Simulation summary

Formula, Space group, System, Method, Result
TaCo4Ga3(100), I4/mmm, 10.2 Å film, r2SCAN+rVV10, average DOS within approximately ±0.2 eV of the Fermi level 0.463 states/eV per atom; spin polarisation near the Fermi level -8.48 %; largest atomic spin magnetic moment 1.281 μ_B
Y2Pd6Sb3(10-10), P-62m, 6.6 Å film, PBEsol, surface formation energy 1.13 J m-2